Calculated properties

## heavily oxygen-doped 3C-SiC (F-43m, doping concentration 3.0×10²¹ cm⁻³, 6.25% Si-site substitution), non-SOC calculation, ordered array of charge-neutral dopants, local symmetry C_2v, undoped lattice constants from r2SCAN
r²SCAN results
remark: not checked against measurements
projection of the CBM state onto O: 2.5 %
E_c(minority spin) − E_c(majority spin): -0.042 eV